We ran DD-PBE0 on HSE06 geometries on a substitutional S atom in Si (charge +1, spin 1/2, about C3v symmetry, nucleus: S with 4 Si at 2.42 to 2.46 Å, part of the defect, 2.45 Å from the atom with the most spin) and found that its C_Q(³³S) is -0.44 MHz and its site spin magnetisation (Voronoi-cell integration) is 0.046 electrons.
When substitutional S on the O site in monoclinic HfO2 (charge -1, spin 1/2, on the O site with 3 Hf at a mean 2.08 Å, about C1 symmetry, nucleus: S with 3 Hf at 2.37 to 2.52 Å and 2 O at 2.66 to 2.70 Å, part of the defect, 2.39 Å from the atom with the most spin) is calculated with hybrid DFT (HSE06), the C_Q(³³S) is -6.96 MHz, the EFG asymmetry parameter η is 0.22, the site spin magnetisation (Voronoi-cell integration) is 0.014 electrons, the N_s↑ − N_s↓ in the atom's PAW sphere is -0.001 electrons, the integrated p spin density inside the atomic PAW sphere is -0.004 electrons and the N_d↑ − N_d↓ in the atom's PAW sphere is 0.004 electrons.